Simulation summary

At the LAK on r2SCAN geometries level, F-43m GaAs with [C_As] = 1.4×10²¹ cm⁻³ (6.25% of As sites) (periodically repeated neutral dopants, lattice constants fixed at the undoped r2SCAN values, no SOC) (remark: the same calculation in HSE06 missed its lab check) shows a rise of the absorption edge (undoped host with as many holes in rigid bands) of 0.627 eV, an optical effective mass (undoped host with as many holes in rigid bands) of 0.453 m_e and a unscreened plasma energy (undoped host with as many holes in rigid bands) of 2.05 eV. According to r2SCAN with HSE06 band edges, Re substituting for La in A-type La2O3 (dopant-favourable growth limit, (Δμ_Re, Δμ_La) = (0, -4.58) eV with respect to the elements) (remark: an unsure finite-size correction; not checked against measurements) has a formation energy with Fermi level at valence band top (charge -4) of 20.45 eV. At the ωB97M-V//ωB97X-D3(BJ) level, the splitting of a free GaH(PH3) molecule into neutral Ga(PH3) and H fragments (remark: not checked against measurements) shows a bond dissociation energy at 0 K of 2.84 eV. At the r2SCAN+rVV10 level, a surface O atom (bonded to H and 3 Al; donating an H bond to O; 0.1 Å below the adsorbate-free surface's top heavy atom) beside reacted EtCOOH (split into C3H5O2 (on Al) and H (on O)) on clean (0001)-oriented α-Al2O3 surface (adsorbed at an areal density of 0.73/nm²) (remark: other products may be lower) shows a bond length O-H of 1.03 Å, a shortest bond length O-Al of 1.83 Å, a longest bond length O-Al of 2.01 Å and a hydrogen-bond length from H to its acceptor (donated to O) of 1.52 Å. At the vdW-DF2 level, AlMe2Cl adsorbed on Co(0001), with a full layer of H in fcc hollows (adsorbed without dissociation, 1.19/nm²) (remark: not checked against measurements) shows an adsorption energy (against half a free [AlMe2Cl]2 molecule) of 0.06 eV. According to PBEsol ΔSCF on HSE06 geometries, a Si atom (bonded to 3 O at 1.61 to 1.64 Å and 1 C at 1.90 Å; 2.4 Å from the defect's centre; 1.2 Å into the amorphous SiO2 from the interface at the C face (000-1) of 4H-SiC) at interstitial C (charge -1; spin moment 1 μB; 1.8 Å into the amorphous SiO2 from the interface at the C face (000-1) of 4H-SiC) in a stack of SiO2/4H-SiC (polar faces) (remark: atoms' shifts narrowly missed their lab check; one small model of the interface; the frozen core made Si's shifts 12% too large in test molecules) has an initial-state part of the Si 2p shift (relative to the same atom without the defect) of -0.97 eV and a final-state (screening) part of the Si 2p shift (relative to the same atom without the defect) of -0.11 eV. At the rev-vdW-DF2//r2SCAN+rVV10 level, the removal of one surface atom as NH3(g) on AlN(10-10), with one NH2 on each top Al and one H on each top N, after adsorbing 1.1 HF per nm² (A = 0.93 nm² per surface cell) (remark: not checked against measurements; an upper bound) shows a removal energy (at the easiest site found, with any ligands taken from the surface) of 0.36 eV. At the optB88-vdW//rev-vdW-DF2 level, RhH(CO)2 adsorbed on Al/Rh-terminated RhAl(110) (remark: the same calculation in rev-vdW-DF2 missed its lab check) shows a formation energy (against Rh(s), CH4(g), H2O(g) and H2(g)) of 2.02 eV. At the r2SCAN meta-GGA level, Mo (No. 229) (sheared along [-1-11] on the (112) plane with hydrostatic pressure held at 8 GPa, remaining stresses relaxed, stress and strain referenced to the hydrostatically compressed crystal) shows a distance between the Mo-Mo neighbours that the load stretches most (at 0% shear strain) of 3.122 Å, a distance between the Mo-Mo neighbours that the load stretches most (at 1.4% shear strain) of 3.140 Å, a distance between the Mo-Mo neighbours that the load stretches most (at 3.5% shear strain) of 3.168 Å, a distance between the Mo-Mo neighbours that the load stretches most (at 7% shear strain) of 3.218 Å, a distance between the Mo-Mo neighbours that the load stretches most (at 10.5% shear strain) of 3.271 Å and a distance between the Mo-Mo neighbours that the load stretches most (at 14% shear strain) of 3.327 Å. At the ωB97M-V//r2SCAN+rVV10 level, the reaction GeCl2(g) → GeCl2* (addition to dangling bonds; the Ge atom bridges the two sites) at two neighbouring rebonded atoms at a step's foot (bare Si and bare Si) on otherwise H-passivated Si(001)-2×1 surface with rebonded SB steps (lateral cell area of 4.73 nm²) (remark: not checked against measurements; other bonds change too) shows a reaction energy (from the separated reactants to the product) of -2.23 eV. According to HSE06 on r2SCAN+rVV10 geometries, (La, Ta) co-doped monoclinic ZrO2 (P21/c) with 3.12% La and 3.12% Ta on the cation sites (zero pressure, one Zr30LaTaO64 SQS) (remark: not checked against measurements) has an energy relative to the polar Pca21 phase of -51.3 meV per formula unit. According to r2SCAN-D4//ωB97X-D3(BJ), the gas-phase dissociative electron attachment e⁻ + GeMe3(vinyl) → GeMe2(vinyl)⁻ + CH3 (remark: not checked against measurements) has a thermochemical threshold energy at 0 K of 1.81 eV. At the r2SCAN meta-GGA level, interstitial hydrogen in amorphous indium gallium oxide (In:Ga = 1:1) (180-atom cell, configuration 7) (remark: a learned potential made the glass; the activation energy is too high, to judge by measurements) shows a long-range migration barrier from the deepest site (charge +1) of 1.67 eV. According to rev-vdW-DF2, MeCp adsorbed on Ru(0001) has a shortest bond from adsorbate C to surface Ru of 2.15 Å and a longest C-C bond length within the adsorbate of 1.51 Å. According to HSE06 (partly with r2SCAN force constants) + T-matrix and Boltzmann transport, Na substituting for Al in cubic AlP (defects of charge -2 at 1 × 10²⁰ cm⁻³, no scattering by free electrons or holes) (remark: the same calculation in r2SCAN missed its lab check on dopants that give free carriers; the defect's scattering is probably a little low) has a mean phonon-defect scattering rate (1 THz) of 0.31 ns⁻¹, a mean phonon-defect scattering rate (1.5 THz) of 2.0 ns⁻¹, a mean phonon-defect scattering rate (2 THz) of 16 ns⁻¹, a mean phonon-defect scattering rate (3 THz) of 100 ns⁻¹, a mean phonon-defect scattering rate (4 THz) of 120 ns⁻¹ and a mean phonon-defect scattering rate (6 THz) of 92 ns⁻¹. At the DFT (PBEsol) level, interstitial Li in wurtzite GaN (No. 186) (defect charge of +1) shows an on-site force constant of Li (softest direction) of 5.7 eV/Å², an on-site force constant of Li (intermediate direction) of 8.6 eV/Å² and an on-site force constant of Li (stiffest direction) of 8.6 eV/Å².